r²SCAN+rVV10 run on bare (001) surface of monoclinic HfO2, F atom (bonded to 2 Hf of the surface; F-surface Hf 2.08 to 2.16 Å) of reacted hexafluorobutadiene (split into C4F4 (on Hf and O) and 2 × F (on Hf)), coverage 0.95 per nm² (remark: the surface is metastable, as it has a lower form; other products may be lower) finished: z − z(top heavy atom of the adsorbate-free surface) = 0.3 Å